DFT results

crystal & symmetry & case & theory & remark & result \\
\hline
SrGa$_{2}$SiO$_{6}$ & C2/c, #15 & mobile holes (h⁺) & r²SCAN+SOC & - & Seebeck coefficient (1e+18 cm⁻³ doping, 900 K) 766 μV K⁻¹; Seebeck coefficient (1e+19 cm⁻³ doping, 900 K) 568 μV K⁻¹; Seebeck coefficient (1e+20 cm⁻³ doping, 900 K) 370 μV K⁻¹; Seebeck coefficient (1e+21 cm⁻³ doping, 900 K) 179 μV K⁻¹ \\
BaPbSi$_{2}$O$_{6}$ & Cmcm, #63 & mobile holes (h⁺) & r²SCAN+SOC & - & Seebeck coefficient (1e+18 cm⁻³ doping, 900 K) 828 μV K⁻¹; Seebeck coefficient (1e+19 cm⁻³ doping, 900 K) 630 μV K⁻¹; Seebeck coefficient (1e+20 cm⁻³ doping, 900 K) 431 μV K⁻¹; Seebeck coefficient (1e+21 cm⁻³ doping, 900 K) 233 μV K⁻¹ \\
SrGe$_{3}$S$_{4}$ & Pm, #6 & - & r2SCAN & signs depend on the cell's orientation & piezoelectric tensor component e$_{31}$ -0.35 C/m2; piezoelectric tensor component e$_{32}$ 0.78 C/m2; piezoelectric tensor component e$_{33}$ 0.35 C/m2; piezoelectric tensor component e$_{35}$ 0.02 C/m2 \\
Ba2ZnAsN & P21/m & electrons & r²SCAN+SOC & The undoped crystal's own electrons and holes change the coefficient by 10 μV/K or more up to 10¹⁹ per cm³ at 900 K, and the second set's often at heavier doping and lower temperature too. Those values hang on the gap, and on giving electrons and holes the same relaxation time. r2SCAN usually makes a gap too narrow. HSE06 gives these bands a gap of 1.31 eV & Seebeck coefficient (1e+18 cm⁻³ doping, 900 K) -154 μV K⁻¹; Seebeck coefficient (1e+19 cm⁻³ doping, 900 K) -496 μV K⁻¹; Seebeck coefficient (1e+20 cm⁻³ doping, 900 K) -317 μV K⁻¹; Seebeck coefficient (1e+21 cm⁻³ doping, 900 K) -129 μV K⁻¹ \\